Calculated properties

compound	system	functional	remark	change in outward dipole moment per cell from the initial surface to the transition state [e Å]	q_Hirshfeld(reacting Ge, TS) [e]	q_Hirshfeld(reacting P, TS) [e]	q_Hirshfeld(reacting F, TS) [e]	shift in the cell's outward dipole moment in the adsorbed-product state, referenced to the surface before the step [e Å]
Si0.5Ge0.5(100)-p(2×2) buckled-dimer surface, no adsorbates	etch step PF3(g) → F (on 1 Si) + PF2 (on 1 Ge) (PF3 breaking its P-F bond), A_cell = 1.22 nm²	r2SCAN+rVV10	one random arrangement of the alloy	-0.03	-0.07	0.41	-0.11	-0.16